Calculations on Gd-doped polar orthorhombic Hf0.5Zr0.5O2 (Pca2₁) with Gd on 6.25% of cation sites and charge-compensating vacancies on 1.56% of O sites ((001) film at +3% biaxial strain, one quasi-random Hf15Zr15Gd2O63 cell) with LDA (remark: not checked against measurements) yield a mean static permittivity (at fixed strain) of 26.4, a static permittivity normal to the film (at fixed strain) of 27.0, a mean optical permittivity of 5.26, a static permittivity along the long axis a (at fixed strain) of 22.1, a static permittivity along b (at fixed strain) of 30.2 and a static permittivity along the polar axis c (at fixed strain) of 27.0.
With ωB97M-V/SMD//B3LYP-D4, we obtain for acidic In–As hydrolysis (cluster: InCl2(H2O)-AsH2, model for: InAs, etchant: aq. H3O⁺) (3 further explicit waters, etchant at 1 mol/L, hydrolysis) (remark: this method missed its lab check; includes the metal's uptake of water; the metal may hold too few waters) an electronic energy of the reactant complex relative to the separated reactants of -46.8 kJ/mol, an electronic energy of the first transition state relative to the separated reactants (H transfer) of 17.8 kJ/mol, an electronic energy of the intermediate relative to the separated reactants (with the bond whole and no new group other than water on the metal) of -54.7 kJ/mol and an electronic energy of the product complex relative to the separated reactants of -43.3 kJ/mol.
With DD-PBE0 on HSE06 geometries, we obtain for the (As_Si–F_i) defect complex in alpha-quartz SiO2 (charge +1, spin 1/2, about C1 symmetry, nucleus: F with 1 O at 1.93 Å, part of the defect and with the most spin) an isotropic ¹⁹F hyperfine coupling a of 703 MHz, an axial ¹⁹F hyperfine coupling b (A∥ = a + 2b) of 1085 MHz and a net spin on the atom (in its Voronoi cell) of 0.576 electrons.
With r2SCAN, we obtain for vacancy-assisted Ni migration in CoSi2 [Fm-3m, cubic] (on Co's site, paired with a vacancy of Co, rich limits set by the pure elements or spontaneous vacancies, ignoring other compounds) (remark: this method missed its lab check; an upper bound; diffusion in real samples may be far faster) an activation energy of diffusion with equilibrium vacancies (Co-rich) of 4.74 eV and an activation energy of diffusion with equilibrium vacancies (Si-rich) of 3.51 eV.
With ωB97M-V//ωB97X-D3(BJ), we obtain for cleavage of the Ru(C4H6)(CO)2–CO bond in gas-phase Ru(C4H6)(CO)3 (ligand: butadiene) (remark: not checked against measurements) a bond dissociation energy at 0 K of 1.62 eV.
With rev-vdW-DF2, we obtain for the reaction Co(iPr-dad)2* → Co(CH3CH(CH3)NCHCNCH(CH3)CH3)(iPr-dad)* + H* on Co/Si-terminated CoSi(100) precovered with 20.5 Co per nm² (1.56 nm² cell, iPr-dad: 1,4-diisopropyl-1,4-diazabutadiene) (remark: this method missed its lab check on clean surfaces' barriers; a structure isn't fully relaxed; it binds differently on the clean surface) an energy of the transition state less that on the clean surface, both relative to the gas of -1.91 eV.
Calculations on the gas-phase dissociative ionization e⁻ + SeMe2 → SeMe + CH3⁺ + 2 e⁻ with B2GP-PLYP-D3(BJ)//ωB97X-D3(BJ) (remark: not checked against measurements) yield a thermochemical threshold energy at 0 K of 12.32 eV.
Calculations on tetrakis(dimethylamido)hafnium adsorbed on a full inhibitor layer of hexafluoroacetylacetone (enol) (bound by Hhfac → C5HO2F6* + ½ H2; 2.7 per nm²) on clean Cu(111) surface (1.48 nm² cell, gas at 10 Pa) with transition-state theory on optB88-vdW//r2SCAN+rVV10 (remark: not checked against measurements; with estimated vibrations) yield a log10 of the equilibrium fractional coverage by the intact molecule, ignoring reactions (250 °C) of -8.1.
With rev-vdW-DF2, we obtain for HN(CH3)2* -> CH3NHCH2* + H* on RhSi(011) with the MnP structure, Si-terminated, in the b < a < c setting (remark: this method missed its lab check) an activation barrier from the adsorbed reactant of 1.41 eV and an energy of the transition state relative to the gas-phase reactant of -0.19 eV.
Calculations on the initial uptake of MoOCl4 with no inhibitor on bare Mo(110) versus α-cristobalite SiO2(101) with 4.9 Si-H per nm² (precursor at 10 Pa) with transition-state theory on r2SCAN+rVV10 (no better than guessing on published processes) (remark: this method missed its lab check on sticking probabilities; first steps on ideal surfaces, not a film's selectivity; the limits are for a further step that takes 1 s or no time; this approach missed its lab check on selectivity; uptake on Mo(110) may be too high) yield a lower limit of log10 of the uptake rate on Mo(110) over that on H-terminated cristobalite (250 °C) of 11.3, a lower limit of log10 of the uptake rate on Mo(110) over that on H-terminated cristobalite (400 °C) of 9.8, a lower limit of log10 of the uptake rate on Mo(110) over that on H-terminated cristobalite (550 °C) of 8.8, a upper limit of log10 of the uptake rate on Mo(110) over that on H-terminated cristobalite (250 °C) of 13.4, a upper limit of log10 of the uptake rate on Mo(110) over that on H-terminated cristobalite (400 °C) of 14.1 and a upper limit of log10 of the uptake rate on Mo(110) over that on H-terminated cristobalite (550 °C) of 14.8.
Calculations on an O atom (bonded to 2 In, 1 Ga and 1 Zn at 1.95 to 2.22 Å) in amorphous In-Ga-Zn oxide (In:Ga:Zn = 4:1:1) (defect-free, quenched sample 4) with HSE06 on r2SCAN geometries (remark: such values missed their lab check; a learned potential made the glass; the sign means little, as η is near 1) yield a quadrupole coupling C_Q of ¹⁷O of 1.56 MHz.
With rev-vdW-DF2, we obtain for the SiCl2 adsorbate on a Ni/Si-terminated NiSi(010) slab (bulk axes b < a < c) (remark: this method missed its lab check on binding energies) a harmonic free energy of adsorption at 10 Pa (200 °C) of -1.31 eV, a harmonic free energy of adsorption at 10 Pa (300 °C) of -1.04 eV and a harmonic free energy of adsorption at 10 Pa (400 °C) of -0.78 eV.
With transition-state theory on PBE0-D3(BJ), we obtain for the gas-phase reaction Mo(MeCp)(CO)2(NO) + H2 → MoH(CO)2(NO) + MeCpH (remark: not checked against measurements; the saddle lies below the separated products; oxidative addition wasn't searched) a log10 of the rate per molecule in s⁻¹ under 100 Pa of the co-reactant (200 °C) of -22.9, a log10 of the rate per molecule in s⁻¹ under 100 Pa of the co-reactant (300 °C) of -17.1 and a log10 of the rate per molecule in s⁻¹ under 100 Pa of the co-reactant (400 °C) of -13.0.
With LC-ωPBE-D3(BJ)/SMD//B3LYP-D4, we obtain for the aqueous cleavage of the Si-O bond of Si(OH)3-OSiH3 (a cluster model of SiO2) by water (1 further explicit water, in pure water, associative path) (remark: this method missed its lab check) a Gibbs energy of the reactant complex relative to the separated reactants (25 °C) of 15.9 kJ/mol, a Gibbs energy of the first transition state relative to the separated reactants (Si-O forms, 25 °C) of 102.1 kJ/mol, a Gibbs energy of the intermediate relative to the separated reactants (adduct, 25 °C) of 92.5 kJ/mol, a Gibbs energy of the second transition state relative to the separated reactants (Si-O breaks and 2 H transfers, 25 °C) of 112.3 kJ/mol and a Gibbs energy of the product complex relative to the separated reactants (25 °C) of 33.0 kJ/mol.
With LAK on r2SCAN geometries, we obtain for an O atom (bonded to 1 Ga and 2 Zn at 1.86 to 1.94 Å) in amorphous In-Ga-Zn oxide (In:Ga:Zn = 3:1:2) (defect-free, quenched sample 5) (remark: such values missed their lab check; a learned potential made the glass) a quadrupole coupling C_Q of ¹⁷O of 4.67 MHz.
Calculations on a Zn atom (bonded to 4 O at 1.95 to 2.02 Å) in non-crystalline InGaZnO4 formed by cooling at 270 kelvin per picosecond (defect-free, quenched sample 7) with LAK on r2SCAN geometries (remark: such values missed their lab check; a learned potential made the glass) yield a quadrupole coupling C_Q of ⁶⁷Zn of 10.2 MHz.
With ωB97X-D3(BJ), we obtain for the transition state of the gas-phase ligand exchange MoCp(CO)2(NO) + AlCl3 → MoCl(CO)2(NO) + AlCpCl2 (singlet path, step 1 of 2) a Al-C distance (bond that the reaction forms) of 2.06 Å and a Al-C Mayer bond order (bond that the reaction forms) of 0.62.
Calculations on the isolated neutral Rh–La diatomic system (lowest electronic state found, the interaction energy over the bare nuclei's repulsion) with scalar-relativistic r2SCAN (remark: not checked against measurements; r2SCAN's free La atom has a configuration that isn't the lowest in CCSD(T)) yield a screening function (1.8 Å apart) of -0.000144 and a screening function (2 Å apart) of -0.000310.
Calculations on aq. H2O2 oxidation of GeH3-SiH3 (Ge-Si bond, SiGe cluster model) (3 further explicit waters, etchant at 1 mol/L, multistep oxidation) with ωB97M-V/SMD//B3LYP-D4 (remark: this method missed its lab check; ωB97M-V's barriers for Ge and SiGe are far above those from measured etch rates) yield a gas-phase electronic part of the Gibbs energy barrier at 25 °C of 99.1 kJ/mol, a continuum solvation part of the Gibbs energy barrier at 25 °C of -8.7 kJ/mol, a zero-point part of the Gibbs energy barrier at 25 °C of -2.5 kJ/mol, a thermal enthalpy part of the Gibbs energy barrier at 25 °C of -2.6 kJ/mol and an entropic (-TΔS) part of the Gibbs energy barrier at 25 °C of 52.5 kJ/mol.
With r2SCAN, we obtain for N migration by the vacancy mechanism in wurtzite BeO [P63mc] (path: the lowest for long-range travel within one plane, on O's site, paired with a vacancy of O, charge +1) (remark: not checked against measurements) a migration barrier of 2.56 eV.
Calculations on an In atom (neighbours O at 2.05, 2.08, 2.12 and 2.33 Å; nearest metal In at 3.26 Å; 2.1 Å from the defect) with the most spin in its sphere at an O vacancy holding one H (charge 0; as H on metal; the missing O was bonded to 3 In; nearest metals In at 1.6 Å, In at 2.1 Å, In at 2.4 Å, In at 3.1 Å and In at 3.8 Å) in In2O3 in the amorphous phase with r2SCAN (remark: a learned potential made the glass; this form is never the stable one in HSE06) yield a net s spin on the atom (in its PAW sphere) of 0.054 electrons, a net p spin on the atom (in its PAW sphere) of 0.057 electrons and a net d spin on the atom (in its PAW sphere) of 0.008 electrons.
With HSE06 on r2SCAN geometries, we obtain for an O atom (neighbours Ga at 1.86 Å (which has 4 O), Zn at 1.94 Å (4 O), Zn at 1.94 Å (4 O), In at 2.40 Å (4 O); 3.21 Å from the defect) at an O vacancy holding one H (charge 0; as H on metal; the missing O was bonded to 2 In and 1 Ga; nearest metals In at 1.7 Å, In at 2.0 Å, Ga at 2.2 Å, Zn at 3.4 Å and Zn at 3.5 Å) in amorphous 1:3:2 indium-gallium-zinc oxide (remark: a learned potential made the glass; this form is never the stable one in HSE06) a net s spin on the atom (in its PAW sphere) of 0.007 electrons and a net p spin on the atom (in its PAW sphere) of 0.052 electrons.
With ωB97X-D3(BJ), we obtain for gaseous BiOCl⁻ (doublet, anion of: chlorooxobismuth) a Bi-O distance of 1.929 Å, a Bi-Cl distance of 2.598 Å and a Cl-Bi-O angle of 104 degrees.
With BEEF-vdW on rescaled rev-vdW-DF2 geometries, we obtain for H in place of one Al atom in the top plane of the Al/Ir-terminated IrAl(110) surface (H sits at the side of the vacancy, whose formation is included) (remark: the same calculation in rev-vdW-DF2 missed its lab check on pure metals) a substitution energy (H taken from gaseous ½ H2, Al returned to solid Al) of 2.70 eV and a segregation energy (from the like site 4.4 Å deep, negative if this site is favored) of -0.21 eV.